First-principles data

Sr₇Ba₂ (P-3m1); WC (remark: doubtful: it includes the strain energy of another functional's geometry); formation enthalpy 0.02 eV per atom
Ga₂B₃N₃As₂ (Cm); HSE06; formation enthalpy -0.05 eV per atom
Bi₂In₂Zr₃Hf₅ (Imm2); PBEsol; formation enthalpy -0.23 eV per atom
Mo₂Se₃Te (C2/m); vdW-DF-cx (remark: doubtful: it includes the strain energy of another functional's geometry); formation enthalpy -0.57 eV per atom
ScRa₂SbO₆ (Fm-3m); revTPSS; formation enthalpy -2.70 eV per atom
ScGeNbO₆ (P4₂nm); optB88-vdW (remark: doubtful: it includes the strain energy of another functional's geometry); formation enthalpy -2.84 eV per atom
AlMg₂NaSeS₃ (Cm); LDA; formation enthalpy -1.32 eV per atom
Sn₂SSe₃ (R-3m), sheet, thickness 1 layer; rev-vdW-DF2; formation enthalpy -0.30 eV per atom
NbRhO₄ (P2/c); HSE06; formation enthalpy -1.97 eV per atom
Pb7S5SeTe (Imm2); r2SCAN; formation enthalpy -0.64 eV per atom
CoVMn₂Mo₂ (C2/m); AM05; formation enthalpy -0.11 eV per atom
Sn₂Pt₃SeS₉ (Cm), sheet, thickness 1 layer; r2SCAN (remark: doubtful: it includes the strain energy of another functional's geometry); formation enthalpy -0.47 eV per atom